Calculated properties

Compound & Case & Method & Remark & Free energy of activation ΔG$_{act}$ (25 °C, max. rise from reactants or any prior minimum) [kJ/mol] & log10 of the Eyring rate constant per bond (s⁻¹) at 25 °C and 1 M etchant \\
\hline
aqueous-phase scission of the vanadium–oxygen bond in VO(OH)$_{2}$-OVO(OH)$_{2}$ (a molecular model for V$_{2}$O$_{5}$) by the OH⁻ ion & hydrolysis reaction, 3 additional explicit waters, etchant concentration 1 mol/L & PBE0-D3(BJ)/SMD//B3LYP-D4 & this method missed its lab check; the metal has fewer neighbors than in many solids, so may react far more easily than its film; the metal may hold too few waters; ωB97M-V's barriers on metals are below measured ones; forms with a further bridge, which can be much lower, were left out & 49.4 & 4.1 \\